{"compound": "a-SiO₂ (4.1 OH/nm²)", "system": "reaction O-H* + Si(nPr)Cl3 → O-Si(nPr)Cl2* + HCl (Si(nPr)Cl3 = trichloro(propyl)silane), at a gas pressure of 10 Pa, in a 1.45 nm² simulation cell", "method": "transition-state theory on optB88-vdW//r²SCAN+rVV10", "remark": "not checked against measurements; one patch of a glass that a learned potential made; the slab has a lower form", "−k_B d ln k_des/d(1/T) of the gaseous product at 250 °C [eV]": 0.46, "lg(k_des/s⁻¹) for gaseous product desorption, T = 250 °C": 10.7}
{"compound": "amorphous Si₃N₄ with F and NH surface densities of 4.3 and 4.3 nm⁻², respectively", "system": "reaction N-H* + SiMe3(NMe2) → N-SiMe3* + HNMe2 (SiMe3(NMe2) = (dimethylamino)trimethylsilane), at a gas pressure of 10 Pa, in a 1.16 nm² simulation cell", "method": "transition-state theory on HSE06-D3(BJ)//r²SCAN+rVV10", "remark": "not checked against measurements; its edge-sharing tetrahedra may be unusually reactive; one patch of a glass that a learned potential made; the slab has a lower form", "−k_B d ln k_des/d(1/T) of the gaseous product at 250 °C [eV]": 0.37, "lg(k_des/s⁻¹) for gaseous product desorption, T = 250 °C": 12.4}